Simulation summary

With DFT (LDA), we obtain for paraelectric antimony sulphoiodide an electron effective mass of 0.33 mₑ.
With WC, we obtain for InGa3Al2As6 [P3m1, No. 156] (remark: doubtful: the gap is so narrow that the bands may be inverted) an electron effective mass of 0.03 mₑ.
With SCAN, we obtain for Ga4I7 [R-3m, No. 166] an electron effective mass of 0.41 mₑ.
Calculations on LaYAl2O6 [I-42m, No. 121] (ε_biax = -1.5% in the (001) plane) with AM05 yield an electron effective mass of 0.60 mₑ.
With DFT (LDA), we obtain for Ba2InSbSe5 [Cmc2_1, No. 36] (ε_biax = +3% in the (001) plane) an electron effective mass of 0.18 mₑ.
Calculations on InAl2AsSb2 [Cm, No. 8] with WC yield an electron effective mass of 0.06 mₑ.
With rSCAN, we obtain for MgZn4S3Se2 [R3m, No. 160] an electron effective mass of 0.19 mₑ.
Calculations on Sn3SSe5 [P3m1, No. 156] with rev-vdW-DF2 yield an electron effective mass of 0.28 mₑ.
Calculations on half-Heusler titanium cobalt antimonide with LDA+U+SOC yield an electron effective mass of 1.70 mₑ.
Calculations on WMoSe4 [P-6m2] (+1.2% biaxial strain in the (0001) plane) with GFN1-xTB (tight binding) yield an electron effective mass of 0.98 mₑ.
Calculations on InAlO3 [R3c, No. 161] (ε_biax = -0.5% in the (10-10) plane) with DFT-PBE yield an electron effective mass of 0.28 mₑ.
With DFT-PBEsol, we obtain for Sr2HgGa2O6 [R-3m, No. 166] (using the Ba2HgGa2O6 cell parameters) an electron effective mass of 0.20 mₑ.